| crystal | symmetry | functional | result |
|---|---|---|---|
| Sc6MoO12 | R-3, No. 148 | HSE06 | calculated minimum direct energy gap 4.06 eV; mass per unit volume 4.33 g cm⁻³; E_compound − E_competing phases 38 meV atom⁻¹ |
| TiV2O4 | Fd-3m, No. 227 | HSE06 | calculated minimum direct energy gap 2.03 eV |
| In2GeS | I-42d, No. 122 | HSE06 | calculated minimum direct energy gap 0.62 eV; calculated energy gap including spin-orbit interaction 0.60 eV |
| Ni2Mn3O8 | Pmn21 | r²SCAN+U | calculated minimum direct energy gap 1.96 eV |